Ti4B2C2O (P63/mmc)
functional: r²SCAN
magnetization M: 0.00 Bohr magnetons per atom

BiGeTe2 (R-3m)
functional: r²SCAN+rVV10, from the Fermi surface
average Drude plasma frequency: 7.61 eV

PrNi12B6 (Cmc21)
functional: r²SCAN
remark: 4f moments left out
magnetization M: 0.00 Bohr magnetons per atom

hexagonal V<sub>6</sub>ON<sub>5</sub> (P-62m)
functional: r²SCAN
ρ: 6.36 g/cm^3
cohesive energy: 6.05 eV atom⁻¹
D(E<sub>F</sub>): 0.195 per eV per atom

trigonal Pt<sub>2</sub>TiO<sub>6</sub> (P-31m), temperature: 300
functional: HSE
c-axis κ<sub>l</sub> at T = 300 K obtained by solving the BTE at the HSE06 level: 17.50 W m-1 K-1

monoclinic IrP<sub>2</sub> (C2/c)
functional: r²SCAN
ρ: 9.19 g/cm^3
E<sub>compound</sub> − E<sub>competing</sub> phases: 16 meV/atom
cohesive energy: 5.44 eV atom⁻¹
measured: IrP2 (P21/c): density 9.32 g/cm³ (300 K)

tetragonal LaCu<sub>2</sub>AlTe<sub>4</sub> (I-42m)
functional: HSE06+D3
heat of formation: -0.71 eV atom⁻¹

cubic CuSe<sub>2</sub> (Pa-3)
functional: isotropic Eliashberg theory in r²SCAN
r2SCAN-based isotropic Migdal–Eliashberg critical temperature corrected for spin-orbit interaction where applicable: 2.0 K

monoclinic Cu<sub>2</sub>HgGeTeS<sub>3</sub> (Cm)
functional: HSE
calculated minimum direct band gap: 0.85 eV

orthorhombic Ge<sub>4</sub>O<sub>7</sub>F (Imm2)
functional: r²SCAN
magnetization M: 0.00 Bohr magnetons per atom

rhombohedral Th<sub>4</sub>C<sub>3</sub>Sb (R-3m)
functional: r²SCAN
magnetization M: 0.00 Bohr magnetons per atom

trigonal Sc<sub>3</sub>Zr<sub>4</sub>Tc<sub>16</sub>Zn (P3m1)
functional: r²SCAN
r2SCAN pairing gap variation over the Fermi surface, with spin-orbit correction if any: 23 %
defect-free London length λ<sub>L</sub> calculated with r2SCAN, including the spin-orbit correction if any: 110 nm
clean-limit coherence length (r2SCAN, with any SOC correction): 11 nm
λ⟨ω²⟩ (r2SCAN, with any SOC correction): 314 meV²
ω<sub>log</sub>: 14.0 meV

orthorhombic K<sub>2</sub>AgAu (Pmma)
functional: r²SCAN+rVV10
magnetization M: 0.00 Bohr magnetons per atom

hexagonal YNb<sub>3</sub>O<sub>6</sub> (P6<sub>3</sub>22)
functional: r²SCAN
shear modulus: 104 GPa
E: 261 GPa

(1 0 0) orthorhombic CsSnBi surface (Imm2)
functional: r²SCAN
IP: 3.47 eV

monoclinic LiGaNbN<sub>3</sub> (P2<sub>1</sub>)
functional: r²SCAN
ρ: 4.79 g/cm^3
E<sub>compound</sub> − E<sub>competing</sub> phases: 82 meV/atom
cohesive energy: 5.10 eV atom⁻¹

(0001) hexagonal WSe<sub>2</sub> surface (P6<sub>3</sub>/mmc)
functional: r²SCAN+rVV10
surface energy: 0.20 J/m^2

(1 0 1) orthorhombic TaCu<sub>3</sub>Po<sub>4</sub> surface (Fmm2)
functional: r²SCAN
surface energy: 0.33 J/m^2

LiAgPbSiS4 (I-4)
functional: HSE06+D3
calculated minimum direct band gap: 2.56 eV
ρ: 5.00 g/cm^3
E<sub>compound</sub> − E<sub>competing</sub> phases: 3 meV/atom

Ta5Ru3 (R-3m)
functional: r²SCAN
bulk modulus B: 255 GPa

hexagonal WRu<sub>3</sub> (P-6m2)
functional: r²SCAN
ρ: 14.31 g/cm^3
E<sub>compound</sub> − E<sub>competing</sub> phases: 131 meV/atom
cohesive energy: 6.63 eV atom⁻¹
D(E<sub>F</sub>): 0.98 per eV per atom

Cs2HfF6 (P-3m1)
functional: r²SCAN0
heat of formation: -3.80 eV atom⁻¹

(1 1 0) monoclinic CuBS<sub>2</sub> surface (Cc)
functional: r²SCAN
surface energy: 0.27 J/m^2

SnWMo2O8 (P-1)
functional: r²SCAN
heat of formation: -2.01 eV atom⁻¹

rhombohedral LiTi<sub>4</sub>Ru<sub>6</sub>SnSb<sub>3</sub> (R3m)
functional: G0W0 with spin-orbit coupling
calculated bandgap energy: 0.64 eV

Cd3O2Se (Cmcm), (021) surface
functional: r²SCAN+rVV10
remark: perhaps lowered by a distortion
surface energy: 0.50 J/m^2

orthorhombic Bi<sub>2</sub>O<sub>3</sub> (Pbca)
functional: DD-RSH-CAM with spin-orbit coupling
calculated bandgap energy: 3.69 eV
measured: Bi2O3 (P21/c): band gap 2.9 eV

rhombohedral LiVO<sub>3</sub> (R3c)
functional: r²SCAN+rVV10
ρ: 3.78 g/cm^3
E<sub>compound</sub> − E<sub>competing</sub> phases: 17 meV/atom
cohesive energy: 5.57 eV atom⁻¹
measured: LiVO3 (monoclinic, C2/c): density 3.0005 g/cm³

ZnAu2SiTe4 (I-4)
functional: r²SCAN
magnetization M: 0.00 Bohr magnetons per atom

rhombohedral ordered Ga<sub>0.25</sub>Al<sub>0.75</sub>N (R3m)
functional: r²SCAN
ρ: 4.02 g/cm^3
E<sub>compound</sub> − E<sub>competing</sub> phases: 24 meV/atom
cohesive energy: 5.46 eV atom⁻¹

KNbS2 (P-6m2)
functional: r²SCAN+rVV10
magnetization M: 0.00 Bohr magnetons per atom

rhombohedral Mn<sub>5</sub>Fe<sub>2</sub>H<sub>13</sub> (R3)
functional: r²SCAN
site magnetic moment (max.): 3.74 Bohr magnetons
magnetic polarization J: 0.00 T
absolute spin polarisation at the Fermi level: 0.00 %
energy gain of the FM state over the most stable alternative spin configuration: -164 meV per magnetic atom